Simulation summary

TaPtS4 (P2/m) by PBE+D3(BJ) -> volume 19.1 Å³/atom
Ba1 Pd2 Sb2 (#123) by vdW-DF-C09 -> lowest optical phonon at the zone centre (negative if imaginary) 53.24 cm⁻¹
SiGe2N4 (I-42d) by DFT (PBEsol) -> static dielectric constant 11.1
Br1 Mg4 P1 Te2 (#25) by DFT (PBE) -> mean electron effective mass 0.20 m_e